Computed values

compound & symmetry & theory & result \\
\hline
monoclinic Mg3Hg2STe4 & Cm & HSE06 & calculated energy gap 1.15 eV \\
monoclinic V2Pt3S3Se7 & Cm & r2SCAN+D3(BJ)-ATM & largest on-site spin moment 1.256 μ_B \\